{"formula": "wurtzite AlN", "sg": "P63mc", "case": "Li on Al's site", "xc": "DD-RSH-CAM", "nearest-neighbor Li-N distance (charge state +1) [angstrom]": 1.86, "off-center distance of the Li dopant, charge state +1 [angstrom]": 0.16}